ErCu2Ge2 (I4/mmm) / r²SCAN / number of 4p electrons per germanium atom in filled states 3.3 / centroid of the occupied Ge 4p PDOS (EF = 0) -3.75 eV
AgIO3 (Pbca) / r2SCAN+rVV10 / E_above_hull 0.0 meV per atom / E_coh 3.00 eV atom⁻¹ / volumetric mass density 6.24 g cm⁻³ / heat of formation with spin-orbit effects included -0.353 eV atom⁻¹; vs expt.: AgIO3 (Pca21): formation enthalpy -40.9 kcal/mol (298 K); AgIO3 (orthorhombic, Pca21): density 5.89 g/cm³
Cs2UF8 (Imm2) / r2SCAN shifted to the HSE06 gap / refractive index n along [100] at λ = 589 nm 1.65 / real part of the refractive index for E ∥ b at 589 nm 1.67 / nc(589 nm) 1.62
Ba2Ti2O5 (Pmmm) / r2SCAN+U / interband contribution to ε2 at 0.5 eV 0.11 / interband contribution to ε2 at 0.75 eV 0.80 / interband contribution to ε2 at 1 eV 6.1 / interband contribution to ε2 at 1.25 eV 2.4 / interband contribution to ε2 at 1.5 eV 1.4 / interband contribution to ε2 at 2 eV 0.79